DD-r2SCAN gives the vacancy-F pair (V_Ge–F_i) in zinc-blende SiGe (F-43m) (ordered alloy, total magnetic moment 2 μB for q = -1 and 1 μB for q = -2) (remark: the spin is unsure; such values missed their lab check) a vertical photoionization energy (electron release from charge -2) of 0.24 eV and a vertical emission energy if radiative (hole capture at charge -2) of 0.86 eV.